YLu3S8 (P1); r2SCAN; m_h* (harmonic average over directions) 0.855 m_e; isotropic shear modulus μ (Hill approximation) 36.43 GPa; VRH Young's modulus 94.80 GPa; Poisson's ratio ν_H in the Hill approximation 0.301; aggregate compressional wave velocity V_P 4.829 km s⁻¹
Fe6PbSi (P4/mmm); PBEsol; volume 12 Å^3/atom
Hf3PbO8 (Immm); SevenNet-0 (machine-learned potential); volume 13 Å^3/atom
B2AlInPAs3 (Cm); r2SCAN; m_h* (harmonic average over directions) 0.228 m_e; highest Γ-point phonon frequency of the simulation cell 668.4 1/cm; E_mix (ref. B2Al2PAs3 and B2In2PAs3, both Cm) 4.802 meV/atom
ZrHfZn (I4mm), lattice parameters set to ZrTiZn values; r2SCAN (remark: without LO-TO splitting); highest phonon wavenumber at q = 0 (without LO–TO splitting) 216 1/cm
RbCsGaF5 (Pmmm); PBEsol; Debye temperature from elastic wave velocities 225.8 K
fluorite HfO2; LDA (remark: without LO-TO splitting); highest phonon wavenumber at q = 0 (without LO–TO splitting) 603 1/cm; vs measured: HfO2 (monoclinic, P21/c): highest zone-centre phonon 774 cm⁻¹ (highest Raman-active mode, Raman spectroscopy)
RhCu (P4mm); HSE06; volume 13 Å^3/atom
RuIrNi2Si8 (P4/mmm); r2SCAN+SOC; D(E) averaged from about 0.4 eV below to about 0.4 eV above E_F 0.268 states/eV per atom
Ni3Al2Si (P4/mmm); LDA; D(E) averaged from about 0.2 eV below to about 0.2 eV above E_F 0.330 states/eV per atom
IrCoCuAl3 (P4mm); SevenNet-l3i5 (machine-learned potential); volume 13 Å^3/atom
SrTiP2O8 (P-3); HSE06; calculated E_gap 4.4 eV; vs measured: SrTiP2O8 (phase not stated): optical gap 3.6 eV (UV absorption edge, UV-Vis absorption)
K2TeS2 (Cmc2_1), lattice parameters set to Rb2TeS2 values; HISS; calculated E_gap 2.3 eV
Sc6As2PSe3 (C2/m); r2SCAN; calculated density 4.741 g/cm3; average nearest-neighbor distance 2.690 Å; length of lattice vector a 12.16 Å; b-axis lattice constant 5.430 Å; lattice constant c 7.685 Å; angle β between the conventional lattice vectors a and c 108.3 deg
LaIn2Ge2 (P-3m1); MACE-MPA-0 (machine-learned potential); isotropic shear modulus μ (Hill approximation) 19.07 GPa; VRH Young's modulus 51.31 GPa; C11 83.96 GPa; C12 41.94 GPa; C13 40.19 GPa; C33 85.95 GPa
ordered Ba0.5Sr0.5Cl2 (R-3m); PBEsol; enthalpy of formation -2.6 eV per atom